{"formula": "Ba2GaSnP", "sg": "P-1", "xc": "B1WC", "remark": "doubtful", "calculated widest gap near the Fermi level [eV]": 0.428, "calculated gap between filled and empty levels [eV]": 0.428}
{"formula": "Ni5Al3", "sg": "Cmmm", "case": "Ag atom occupying a Ni lattice site (next to 6 Al and 7 Ni), 1 in 20", "xc": "DFT (r2SCAN)", "density of states within about 0.4 eV of the Fermi level [states/eV per atom]": 0.456}